Computed values

Q: What does DFT (r2SCAN) give for the (11-20) surface of HfZrVN3 in P3m1 (6.3 Å film) (remark: doubtful: it includes the strain energy of another functional's geometry)?
A: The surface energy γ is 2.59 J/m².

Q: What does rSCAN give for the (1 0 0) surface of FeLiP in P4/nmm (9.1 Å thick film) (remark: doubtful: it includes the strain energy of another functional's geometry)?
A: The surface energy γ is 1.74 J/m².

Task: estimate the DFT-PBE result for the (11-20) surface of Al2PAs in R3m (7.9 Å thick film).
Answer: surface energy γ 0.76 J/m²

Task: estimate the DFT-PBE result for the (0 1 0) surface of AlCu2Ti3 in Pmmn (16.7 Å thick film) (remark: doubtful: it includes the strain energy of another functional's geometry).
Answer: surface energy γ 2.16 J/m²

Task: estimate the LAK result for the (11-20) surface of GaCaGeH in P3m1 (4.2 Å thick film) (remark: doubtful: it includes the strain energy of another functional's geometry).
Answer: surface energy γ 0.72 J/m²

Task: estimate the DFT-PBEsol result for the (11-20) surface of MnFeNi in P3m1 (6.1 Å film) (remark: doubtful).
Answer: surface energy γ 3.26 J/m²

Task: estimate the PET-OMat-S (machine-learned potential) result for the (11-20) surface of Zn4MgTe5 in R3m (8.7 Å thick film).
Answer: surface energy γ 0.23 J/m²

Q: What does r²SCAN+rVV10 give for the (11-20) surface of β-BiKS2 (6.1 Å thick film) (remark: doubtful: it includes the strain energy of another functional's geometry)?
A: The surface energy γ is 0.70 J/m².